DFT results

Task: estimate the PET-MAD-S 1.6 (machine-learned potential) result for trigonal BaHfV2O8 in P-3m1 (biaxial ε_∥ = +1%, (10-10) plane).
Answer: mean atomic volume 17 Å³/atom

Q: What does MACE-MPA-0 (machine-learned potential) give for orthorhombic FeRuB2 in Imm2?
A: The Voigt–Reuss–Hill shear modulus is 93.11 GPa, the Hill-averaged Young's modulus is 241.3 GPa, the Voigt-Reuss-Hill Poisson ratio ν_VRH is 0.296, the polycrystalline P-wave velocity is 6.458 km/s, the S-wave velocity of the polycrystalline material is 3.476 km/s and the Debye temperature from elastic constants is 543.3 K.

Q: What does HSE06 give for trigonal SnGeSi4 in P3m1 (remark: doubtful)?
A: The calculated energy gap is 0.2 eV.

Task: estimate the PBEsol result for trigonal Ca2SnSe3 in P-3m1.
Answer: calculated smallest valence-to-conduction band gap at the same k-point 1.190 eV

Q: What does PBEsol give for rhombohedral ordered Cd0.25Mg0.75S0.75Se0.25 in R3m?
A: The ε(0) is 7.

Task: estimate the PBEsol+D3(BJ) result for Cu2SnS3 in Imm2 (+1% biaxial strain in the (001) plane).
Answer: density of states N(E) averaged over approximately E_F ± 0.2 eV 0.070 states/eV per atom

Q: What does BEEF-vdW give for ZrRu2Zn in P4/mmm?
A: The mean atomic volume is 16 Å³/atom.

Task: estimate the PBEsol result for trigonal ordered MgBeS0.5Se1.5 in P3m1.
Answer: ε(0) 8

Task: estimate the PBEsol result for Hf2ZrVN4 in Pmmm (on the lattice of Hf2ZrTiN4).
Answer: total magnetic moment per atom 0.2 μB per atom

Task: estimate the optB88-vdW result for tetragonal Ca4AlAs in P4/mmm.
Answer: mean atomic volume 32 Å³/atom

Task: estimate the PBEsol+D3(BJ) result for trigonal Ga4B2As3Sb3 in P3m1 (biaxial ε_∥ = +0.5%, (0001) plane).
Answer: mean atomic volume 22 Å³/atom

Task: estimate the r2SCAN result for monoclinic Zn2Al in C2/m (at the lattice parameters of Au2Al).
Answer: minimum optical phonon frequency ω_min at the Γ point (imaginary modes negative) 45.44 cm-1

Task: estimate the HSE06 result for monoclinic BeCu2BrCl3 in Cm.
Answer: calculated energy gap 3.8 eV

Task: estimate the HSE06 result for SrSc2O4 in Fd-3m.
Answer: calculated energy gap 5.3 eV

Q: What does PBEsol give for tetragonal LuTiGe in P4/nmm?
A: The density of states N(E) averaged over approximately E_F ± 0.2 eV is 0.865 states/eV per atom, the unscreened plasma energy averaged over polarisation directions is 2.692 eV, the ħω_p,ab is 3.077 eV, the intraband plasma energy for polarisation parallel to the c axis is 1.675 eV, the mean ρ_0 × λ over crystal directions is 19.35 10⁻¹⁶ Ω m² and the bulk resistivity × MFP, basal plane is 14.97 10⁻¹⁶ Ω m².

Q: What does r2SCAN give for orthorhombic Mg2CuIn in Cmmm?
A: The density of states N(E) averaged over approximately E_F ± 0.2 eV is 0.272 states/eV per atom, the average Fermi velocity is 10.54 10⁵ m/s, the unscreened plasma energy averaged over polarisation directions is 7.898 eV and the mean ρ_0 × λ over crystal directions is 9.641 10⁻¹⁶ Ω m².

Task: estimate the r2SCAN result for tetragonal ordered Cd0.2Zn0.8S0.8Se0.2 in I-4m2.
Answer: hole conductivity effective mass (directional harmonic mean) 0.388 mₑ

Task: estimate the vdW-DF-cx result for orthorhombic In5Sb3Se3 in Pmm2.
Answer: calculated energy gap 0.0 eV

Q: What does r2SCAN give for tetragonal LiAg5Sb2O8 in P-4?
A: The mean atomic volume is 15 Å³/atom.

Q: What does LDA give for tetragonal CuPt3 in P4/mmm?
A: The mean atomic volume is 14 Å³/atom.

Q: What does PBEsol give for monoclinic AuGeTe4 in C2/m (biaxial ε_∥ = +2.4%, (010) plane)?
A: The out-of-plane strain ε_⊥ for the (010) orientation is -2.472 %.

Q: What does LDA give for orthorhombic KLaSn2O6 in Imm2?
A: The electron band mass is 0.41 mₑ.

Q: What does r2SCAN+D3(BJ)-ATM give for rhombohedral ordered Mg0.4Zn0.6S0.2Te0.8 in R3m?
A: The hole conductivity effective mass (directional harmonic mean) is 0.321 mₑ.

Q: What does PBEsol give for monoclinic CsAuTeSe2 in C2/c (remark: doubtful)?
A: The mean electronic dielectric constant ε_∞ is 9.818 and the isotropically averaged refractive index n(λ → ∞) is 3.133.